Simulation summary

Measurements on ZnO (Fm-3m) find a density of 6.91 g/cm³ (rock salt). According to PBEsol, B1 zinc monoxide (remark: doubtful) has a density of 6.923 g/cm³.
At the r2SCAN level, TaTiN2 (space group Imm2) (in the unit cell of TaVN2) shows a density of states within about 0.2 eV of the Fermi level of 0.619 states/eV per atom and a mean Fermi velocity of 2.706 10⁵ m/s.